Calculated properties

compound, system, functional, mean C–N distance (defect C to 2 N neighbours) [angstrom]
hexagonal BN, "carbon on the boron site next to the nitrogen vacancy, at the measured lattice, charge 0, Cs symmetry", RPBE, 1.391